{"compound": "Bi₂S₂Se", "space_group": "R3̄m, rhombohedral", "method": "DFT (LDA)", "calculated smallest direct gap [eV]": 0.636}
{"compound": "GaAl₂P₃", "space_group": "Imm2, orthorhombic", "system": "[100] axis strained uniaxially by +2%", "method": "B3LYP", "calculated smallest direct gap [eV]": 3.299}
{"compound": "Na₄Au₂PSb", "space_group": "Amm2, orthorhombic", "method": "DFT-HSE06", "calculated smallest direct gap [eV]": 0.770}
{"compound": "chalcopyrite LiInSe₂", "space_group": "I4̄2d, tetragonal", "method": "RS-DDH", "calculated smallest direct gap [eV]": 2.864, "experiment": "LiInSe2 (Pna21): band gap 2.83 eV (298 K)"}
{"compound": "K2PdO2", "space_group": "Cmc21", "method": "DFT-PBEsol", "calculated smallest direct gap [eV]": 1.516}
{"compound": "LiNbIrIn", "space_group": "F4̄3m, cubic", "method": "revPBE0", "calculated smallest direct gap [eV]": 2.291}
{"compound": "ZnGa₄P₄S", "space_group": "R3m, rhombohedral", "method": "GW (G0W0 from r²SCAN)", "calculated smallest direct gap [eV]": 2.575}
{"compound": "CdSiN2", "space_group": "I-42d", "method": "WC", "calculated smallest direct gap [eV]": 2.260}
{"compound": "CaMg2In2N4", "space_group": "Cm", "method": "evGW0@r²SCAN", "calculated smallest direct gap [eV]": 1.574}
{"compound": "In3GaPSb3", "space_group": "Pm", "method": "CAM-B3LYP", "calculated smallest direct gap [eV]": 2.239}
{"compound": "Mg5S3Se2", "space_group": "Cm", "system": "+1.2% biaxial strain in the (001) plane", "method": "DFT (LDA)", "calculated smallest direct gap [eV]": 2.790}
{"compound": "In₆WO₁₂", "space_group": "R3̄, rhombohedral", "system": "+3% equibiaxial strain in (0001), other strain components zero", "method": "DFT-HSE06", "calculated smallest direct gap [eV]": 3.333}
{"compound": "NaGaH₂", "space_group": "Cmcm, orthorhombic", "method": "BLYP", "calculated smallest direct gap [eV]": 1.297}
{"compound": "Ba₄N₂HCl", "space_group": "R3̄m, rhombohedral", "method": "DFT-r2SCAN", "calculated smallest direct gap [eV]": 1.383}
{"compound": "SrCaS2", "space_group": "R-3m", "system": "+1% biaxial strain in the (10-10) plane", "method": "DFT (LDA)", "calculated smallest direct gap [eV]": 2.851}
{"compound": "Nb₂O₅", "space_group": "C2/m, monoclinic", "system": "uniaxial [100] strain of +1.6%, laterally clamped", "method": "DFT-HSE06", "calculated smallest direct gap [eV]": 4.095, "experiment": "unstrained Nb2O5 (orthorhombic, Pbam): band gap 3.5 eV"}
{"compound": "V₂MoO₈", "space_group": "Cmm2, orthorhombic", "system": "[100] axis strained uniaxially by -1%", "method": "DFT-HSE06", "calculated smallest direct gap [eV]": 2.719}
{"compound": "Ti₃Pt₃Ge₂Si", "space_group": "I4̄m2, tetragonal", "method": "HSEsol", "calculated smallest direct gap [eV]": 1.844}
{"compound": "In₃Ga₂P₄Sb", "space_group": "Cm, monoclinic", "method": "DFT (LDA)", "calculated smallest direct gap [eV]": 0.235}
{"compound": "ordered Cd₀.₂₅Hg₀.₇₅O", "space_group": "Pm, monoclinic", "system": "biaxially strained by +2% in the (010) plane", "method": "HSEsol+SOC", "calculated smallest direct gap [eV]": 1.959}
{"compound": "KCaBiI₆", "space_group": "P312, trigonal", "system": "biaxially strained by +0.8% in the (0001) plane", "method": "DFT-HSE06", "calculated smallest direct gap [eV]": 3.676}
{"compound": "GeSi₅", "space_group": "I4̄m2, tetragonal", "system": "P = 2 GPa", "method": "DFT-HSE06", "calculated smallest direct gap [eV]": 1.165}
{"compound": "In₃P₂As", "space_group": "Pmn2₁, orthorhombic", "method": "DFT (LDA)", "calculated smallest direct gap [eV]": 0.181}
{"compound": "ordered Bi₂Se₀.₅Te₂.₅", "space_group": "R3̄m, rhombohedral", "system": "[11̄00] axis strained uniaxially by +0.8%", "method": "rVV10", "remark": "doubtful: the gap is so narrow that the bands may be crossed or inverted", "calculated smallest direct gap [eV]": 0.136}
{"compound": "BiTeS₂", "space_group": "C2, monoclinic", "method": "evGW@r²SCAN", "calculated smallest direct gap [eV]": 1.289}
{"compound": "KAlSiO₄", "space_group": "I4̄, tetragonal", "method": "DFT-HSE06", "calculated smallest direct gap [eV]": 6.403}
{"compound": "LiZrIrSi", "space_group": "F4̄3m, cubic", "method": "DD-PBE0", "calculated smallest direct gap [eV]": 2.377}
{"compound": "InAl3N2P2", "space_group": "Cm", "method": "HSEsol", "remark": "doubtful", "calculated smallest direct gap [eV]": 0.568}
{"compound": "GeSiO4", "space_group": "Cmmm", "system": "-3% biaxial strain in the (001) plane, other dimensions held", "method": "DFT-HSE06", "calculated smallest direct gap [eV]": 6.144}
{"compound": "Ag₂ZnPbS₄", "space_group": "I4̄, tetragonal", "method": "DFT-HSE06", "calculated smallest direct gap [eV]": 0.800}
{"compound": "4H-SiC", "space_group": "P6₃mc, hexagonal", "system": "biaxially strained by -1.5% in the (101̄0) plane", "method": "MN12-SX", "calculated smallest direct gap [eV]": 4.431, "experiment": "unstrained SiC (cubic, F-43m): smallest direct gap 6.0 eV (300 K)"}
{"compound": "LiSr₄B₃N₆", "space_group": "Im3̄m, cubic", "method": "r²SCAN0", "calculated smallest direct gap [eV]": 5.200}